[DD-PBE0 on HSE06 geometries] HfZrO4 in Pc, Sc on Hf's site next to interstitial H, polar orthorhombic phase, Hf and Zr in alternate (001) planes, charge +1, spin 1/2, about C1 symmetry, nucleus: O with 1 Hf at 2.03 Å, 1 Sc at 2.11 Å and 1 Zr at 2.16 Å, 2.65 Å from the atom with the most spin (remark: the sign means little, as η is near 1): quadrupole coupling eQVzz/h of ¹⁷O = 1.04 MHz
[r2SCAN on r2SCAN+rVV10 geometries] glassy Na2Si2O5, one H2O molecule, at one cell's bottleneck, in a ring of 1 Na, 5 Si and 6 O atoms, centred 2.21 Å from the nearest atom of the undisturbed glass, closest contact H to O 1.58 Å (remark: not checked against measurements; a learned potential made the glass; for the intact gas, which may also react with the glass; a lower path may be missing): barrier to permeation (highest point of the easiest path through the glass, relative to the free gas) = 0.24 eV, barrier to diffusion (highest point of the easiest path through the glass, relative to the lowest site) = 1.38 eV
[r2SCAN+rVV10] glassy HfAl2O5, one Kr atom, at one cell's bottleneck, in a ring of 4 Al, 2 Hf and 6 O atoms, centred 1.14 Å from the nearest atom of the undisturbed glass, closest contact Kr to O 2.47 Å (remark: a learned potential made the glass; bonds of the glass change; one of the path's saddles is unconfirmed, so the barrier may be too low; a lower path may be missing): length of the hop over the barrier = 2.0 Å, largest net move of an atom of the glass in the hop over the barrier = 1.7 Å, barrier of that single hop from its shallower side (at coarser settings) = 1.07 eV, barrier of that single hop from its deeper side (at coarser settings) = 1.95 eV
[HISS] N2 as a molecular interstitial in an amorphous oxide with cation composition In:Ga = 1:5, relative to N2 gas with EF at the conduction band minimum, for a void-adjacent site whose q = 0 configuration is molecular N2 with neither N metal-bound (remark: a learned potential made the glass; not checked against measurements; without dispersion; one site in one model; includes a lasting rearrangement of the glass): formation energy (charge 0) = 0.69 eV
[PBEsol on HSE06 geometries] rutile TiO2, Pd incorporated on the Ti sublattice (PdTi), charge +1, spin 1/2, about C1 symmetry, nucleus: O with 3 Ti at 1.92 to 2.03 Å, 2.74 Å from the atom with the most spin, mean of 2 alike (remark: a lower, rearranged state exists): isotropic ¹⁷O hyperfine coupling a = -3.05 MHz, axial ¹⁷O hyperfine coupling b (A∥ = a + 2b) = -5.44 MHz, quadrupole coupling eQVzz/h of ¹⁷O = 1.02 MHz, net spin on the atom (in its Voronoi cell) = 0.034 electrons
[DD-PBE0 on HSE06 geometries] baddeleyite (ZrO2), H interstitial defect paired with Nb incorporated on the Zr sublattice (H_i–Nb_Zr), charge -1, spin 1/2, about C1 symmetry, nucleus: Nb with 1 H at 1.77 Å and 7 O at 2.08 to 2.34 Å, part of the defect and with the most spin (remark: not checked against measurements): quadrupole coupling eQVzz/h of ⁹³Nb = -47.2 MHz
[one-shot HSE06 on r2SCAN+rVV10 orbitals and geometries] a free-standing (110) film of 4 cation layers cut from rutile (P42/mnm) SnO2, 2×1 cell, with 2 × (O added as a peroxide) on each face per 43 Å² cell (remark: not checked against measurements): surface energy (mean of both faces, relative to the crystal and free O2 at 0 K) = 1.99 J/m2, energy relative to the bulk rutile (P42/mnm) phase and free O2 at 0 K = 667.7 meV per cation, energy change from the bare film (per O added as a peroxide, taking up O2, negative if favorable) = 1.041 eV, change in ionisation energy from the bare film (from the bulk band edge, mean of both faces) = 0.22 eV
[HSE06 ΔSCF on r2SCAN+rVV10 geometries] SiO2(101) (α-cristobalite, single SiOH: 4.9 nm⁻²), In atom (in CH2In; bonded to C, and to 2 O of the surface) of the adsorbed product of the step O-InMe2* → O-In(CH2)* + CH4 (earlier: InMe3 binds at O-H and loses Me as CH4), at a coverage of 0.61/nm² (remark: its lab check passed, but had no case like this; its calibration, in a metal, may not carry over; the product may have lower forms): core-level In 3d5/2 binding energy (from the vacuum level of the adsorbate-free surface, calibrated to one measured line) = 450.99 eV
[r2SCAN+rVV10] short-circuited Pt(111)/Hf0.5Zr0.5O2(111)/Pt(111) capacitor with the film in the ferroelectric Pca2_1 phase, 6 cation planes thick, ordered alloy, fcc Pt strained to fit the film, abrupt single-domain model, polarization counted from cubic fluorite, with 1/2 H added for each outermost cation at its top interface, polarized toward the top interface (remark: not checked against measurements; an electrode reconstructed; an electrode reconstructed in the reference capacitor): shift of the top interface's electron barrier from the stoichiometric interface's = -0.25 eV
[r2SCAN] amorphous indium-zinc oxide (5:1 In:Zn), Zn atom (bonded to 4 O; 3.72 Å from the defect) at an O vacancy holding one H (charge +1; as H on metal; the missing O was bonded to 3 In; nearest metals In at 1.9 Å, In at 2.0 Å, In at 2.1 Å, In at 3.6 Å and In at 3.7 Å) (remark: not checked against measurements; a learned potential made the glass; without the cell's charged background, about 0.2 eV higher per unit of positive charge; with the core hole its sign may differ): initial-state Zn 1s binding-energy shift (relative to its element's mean in the defect-free film) = 0.08 eV, initial-state Zn 1s binding-energy shift (relative to the same atom without the defect) = 0.24 eV
[r2SCAN + Kubo-Greenwood on PBEsol geometries] Ru in P63/mmc, cobalt atoms randomly occupying ruthenium lattice sites, concentration of 3.1 per 100 lattice sites, magnetic moments initialized parallel, no lattice vibrations, isotropic average, spin-up and spin-down channels conducting in parallel (remark: the extrapolation to zero broadening is over 20% unsure; spin mixing could raise it; may be somewhat high, as the method gives the perfect crystal a resistivity too; functionals differ widely on it; this functional tends to overestimate metals' moments): residual resistivity = 1.2 μΩ cm, residual resistivity per defect concentration = 0.38 μΩ cm per % of sites
[optB88-vdW//rev-vdW-DF2] reaction SiH3N(CH3)2* → SiH2N(CH3)2* + H* on Si-terminated IrSi(011) (axes b < a < c) precovered with 2.5 CH2CHCH2 per nm², lateral cell area: 1.57 nm² (remark: the same calculation in rev-vdW-DF2 missed its lab check on clean surfaces' barriers; the layer rearranges into a higher form than its reference, and a lower one may exist; any barrier to entering the layer is left out): energy of the transition state relative to the gas-phase reactant = -0.33 eV
[DD-PBE0 on HSE06 geometries] zinc-blende GaAs in F-43m, vacancy on the As sublattice paired with a Ga-on-As antisite (VAs–GaAs), charge +2, spin 1/2, about Cs symmetry, nucleus: Ga with 1 Ga at 2.35 Å and 2 As at 2.43 to 2.44 Å, 2.35 Å from the atom with the most spin (remark: probably depends on the cell's size): net spin on the atom (in its Voronoi cell) = -0.002 electrons
[r2SCAN on HSE06 geometries] monoclinic HfO2 in P21/c, Ca incorporated on the Hf sublattice paired with C incorporated on the O sublattice (CaHf–CO), charge 0, spin 1, on the O site with 3 Hf at a mean 2.08 Å, about C1 symmetry, nucleus: O with 3 Hf at 2.02 to 2.10 Å, 2.67 Å from the atom with the most spin: net spin on the atom (in its Voronoi cell) = 0.054 electrons
[RPBE at r2SCAN's lattice] zinc-blende InP in F-43m, B on In's site next to interstitial H, charge -1, C3v symmetry (remark: the defect has a further local mode, which wasn't calculated): bond length B-H (at the defect, 64-site cell, one k-point) = 1.217 Å
[optB88-vdW//rev-vdW-DF2] the reaction Al(CH3CH(CH2)CH3)3* + Ni(tmeda)Cl2* → Al(CH3CH(CH2)CH3)3Cl* + Ni(tmeda)Cl* on Al-terminated NiAl(100), tmeda: tetramethylethylenediamine (remark: this method puts whole depositions too far uphill): reaction energy (each species adsorbed separately) = -0.03 eV
[ωB97X-D3(BJ)] transition state of the gas-phase reaction MoH2Cp2 + Si(CH3)(OSiH3)3 → MoH2(CH3)Cp + Si(OSiH3)3(cyclo[CHCHCHCHCH]), singlet path, step 2 of 2; second reactant: a molecular model of a methyl; surface modeled: a low-k organosilicate: magnitude of the imaginary frequency = 64 cm-1, Mo-Si distance (additional bond between the two reactants) = 2.85 Å, Mo-Si Mayer bond order (additional bond between the two reactants) = 0.37, H-Si distance (additional bond between the two reactants) = 1.98 Å, H-Si Mayer bond order (additional bond between the two reactants) = 0.22, total Hirshfeld charge on the first reactant's atoms = 0.30 e
[r2SCAN] amorphous 1:3:2 indium-gallium-zinc oxide, O atom (bonded to 2 In and 2 Ga; 3.81 Å from the defect) at interstitial H (charge +1; as a hydroxyl; nearest metals Ga at 2.4 Å, Ga at 2.5 Å, Ga at 2.5 Å, Zn at 2.6 Å and In at 3.1 Å) (remark: not checked against measurements; a learned potential made the glass; without the cell's charged background, about 0.2 eV higher per unit of positive charge; with the core hole its sign may differ): initial-state O 1s binding-energy shift (relative to its element's mean in the defect-free film) = 0.30 eV, initial-state O 1s binding-energy shift (relative to the same atom without the defect) = 0.09 eV
[harmonic transition-state theory on rev-vdW-DF2] H loss from SiH2I2* to form SiHI2* and H* on the Si-terminated (111) facet of C54-type TiSi2 already bearing 5.9 I adatoms per nm², lateral cell area: 1.36 nm² (remark: this method missed its lab check on clean surfaces' barriers; the surface itself rearranges; the layer rearranges into a higher form than its reference, and a lower one may exist; the layer has a lower arrangement that the search missed; only an estimate, as no saddle converged): log10 of the backward rate constant in s⁻¹ (300 °C, per site at unit coverages) = 1.5
[DD-r2SCAN] α-Al2O3 in R-3c, Y on Al's site next to Zn on Al's site, in its lowest form at each charge (remark: its two charges lie on unlike sites or axes; not checked against measurements): transition level above valence band (0/-1) = 2.30 eV, pressure coefficient of the transition level's height above the valence band (0/-1) = 8 meV/GPa, pressure coefficient of the transition level's depth below the conduction band (0/-1) = 42 meV/GPa
[rev-vdW-DF2] CdI2-type ZnBr2 layer stacked antiparallel on ZrSe2 in the AbC BaC configuration, stacking listed bottom to top, anions in uppercase, layers strained to a common in-plane lattice constant (remark: not checked against measurements; sensitive to the choice of valence shells): energy relative to AbC AcB stacking = 11.12 meV per unit cell, interlayer spacing between the facing atomic planes = 3.209 Å
[transition-state theory on RPBE with PBEsol's prefactor] In/Ta(110), single adatom at a close-packed step (remark: the same calculation in r2SCAN+rVV10 missed its lab check on barriers; only a scale, as the barrier is under 3 kT): rate per path of hopping on the terrace (25 °C) = 1.5e+11 s⁻¹, rate per path of hopping on the terrace (100 °C) = 2.4e+11 s⁻¹, rate per path of hopping on the terrace (250 °C) = 3.9e+11 s⁻¹, rate per path of hopping on the terrace (400 °C) = 5.1e+11 s⁻¹
[PBEsol] WC in P-6m2, WC-type structure, in tension along [10-11], other stresses relaxed: true tensile stress (at 13.8% tensile strain) = 48.9 GPa, true tensile stress (at 15% tensile strain) = 47.2 GPa
[PBEsol on r2SCAN geometries] an extra Be atom in organosilicate glass (SiCOH) with two methyl groups to three Si, charge +2, Fermi level at mid-gap, mean over cells' lowest sites (remark: not checked against measurements; the glass is a bond-switching model): solution energy (against bulk Be) = 1.58 eV, solution energy (against a free Be atom) = -2.40 eV
[rev-vdW-DF2//r2SCAN+rVV10] otherwise H-covered 4H-SiC(0001), reaction SiF4(g) → SiF3* + F* (dissociative adsorption) at two neighbouring top atoms (bare Si and bare Si), 0.98 nm² cell (remark: not checked against measurements; its electronic state is in doubt): reaction energy (from the separated reactants to the product) = -2.87 eV
[rev-vdW-DF2 with HSE06 band edges] zeta-Nb2O5, Sr incorporated on the Nb sublattice (SrNb), each chemical potential set to the energy per atom of the pure element (remark: not checked against measurements): formation energy with Fermi level in mid gap = 4.58 eV, most stable charge with Fermi level in mid gap = -3 e
[LAK on r2SCAN geometries] non-crystalline InGaZnO4, In atom (bonded to 5 O; to 6 O without the defect; 2.57 Å from the defect) at interstitial H (charge +1; as a hydroxyl; nearest metals Zn at 2.6 Å, In at 2.6 Å, Ga at 2.6 Å, In at 2.7 Å and Zn at 2.8 Å) (remark: such values missed their lab check, which had only other elements; a learned potential made the glass; includes a lasting rearrangement of the glass): quadrupole coupling C_Q of ¹¹⁵In = -229 MHz
[HSE06] GaAlSb2 in P-4m2, Ni on Ga's site, an ordered alloy (remark: a charge may not be stable; this method missed its lab check): lowest stable charge = -2 e
[DD-r2SCAN] tetragonal SrTiO3 in I4/mcm, Cr on Ti's site, net spin 1 μB at charge +1 and 2 μB at charge 0 (remark: the carrier changes its orbital on the way; depends on the cell's size; may include a distortion of the host itself; such barriers missed their lab check, and real ones can be far lower): classical capture barrier from the configuration-coordinate curves (electron capture at charge +1) = 0.64 eV, Marcus capture barrier (electron capture at charge +1) = 0.57 eV, Marcus capture barrier (hole capture at charge 0) = 0.01 eV
[HSE06] c-Si, Si self-interstitial paired with substitutional B (Si_i–B_Si), total magnetic moment 0 μB for q = +1 and 1 μB for q = 0 (remark: one charge is never the lowest (negative U); from an extrapolated curve; such values missed their lab check): relaxation energy (charge 0, from the geometry of charge +1) = 0.65 eV, Huang Rhys factor (charge 0, from the geometry of charge +1) = 31
[r2SCAN] ZnO in P63mc, WZ, [0001] compression, other σij = 0: distance between the Zn-O neighbours that the load stretches most (at 8.8% compressive strain) = 2.000 Å, distance between the Zn-O neighbours that the load stretches most (at 10% compressive strain) = 2.010 Å, distance between the Zn-O neighbours that the load stretches most (at 12% compressive strain) = 2.041 Å
[r2SCAN] amorphous indium-zinc oxide (2:1 In:Zn), 48 In atoms, quenched structure 8, no defects (remark: such values missed their lab check, which had only other elements; a learned potential made the glass): mean size of the quadrupole coupling C_Q of ¹¹⁵In (over all) = 197 MHz, mean size of the quadrupole coupling C_Q of ¹¹⁵In (over the 3 bonded to 4 O) = 266 MHz, mean size of the quadrupole coupling C_Q of ¹¹⁵In (over the 22 bonded to 5 O) = 211 MHz, mean size of the quadrupole coupling C_Q of ¹¹⁵In (over the 23 bonded to 6 O) = 174 MHz